amorphous InGaZnO4 (a-InGaZnO4), Ga atom (neighbours O at 1.83, 1.84, 1.89 and 1.94 Å; nearest metal Ga at 2.95 Å; 4.51 Å from the defect) at an O vacancy (charge +1; the missing O was bonded to 2 In and 1 Zn; nearest metals In at 1.9 Å, In at 2.2 Å, Zn at 2.5 Å, Ga at 3.4 Å and Ga at 3.6 Å) / LAK on r²SCAN geometries (remark: a learned potential made the glass; this form is never the stable one in HSE06) / Ns↑ − Ns↓ in the atom's PAW sphere: 0.002 electrons / p-electron spin moment of the atom within its PAW sphere: 0.004 electrons / d-orbital spin population in the atom's PAW sphere: 0.002 electrons